First-principles data

r2SCAN+rVV10 gives the band of the antisymmetric Hf-Cl stretch of Cl bonded to Hf (2 modes per cell) at the reacting site after the step Si-H* + HfCl4 → Si-HfCl3* + HCl on H–Si(100)(2×1) with one Si–H bond per dimer atom (1.2 nm² per periodic cell) (remark: not checked against measurements; this method's intensities are noisy on Si and Ge, and weak ones by twofold or more; the product may have lower forms) an infrared intensity (per cell, field normal to the surface) of 0.9 km/mol.
r2SCAN+rVV10 gives the band of the bend of OH bonded to Si (mixed with the Si-O stretch of OH bonded to Si; motion of the slab's own bonds; the higher in wavenumber of 2 such; one mode per cell) at the reacting site after the step O-HfCl3* + H2O → O-HfCl2(OH)* + HCl (earlier: HfCl4 binds at O-H and loses Cl as HCl) on α-cristobalite SiO2(101) with 4.9 single silanols per nm² (1.6 nm² cell) (remark: not checked against measurements; the product may have lower forms) an infrared intensity (per cell, field normal to the surface) of 2.6 km/mol.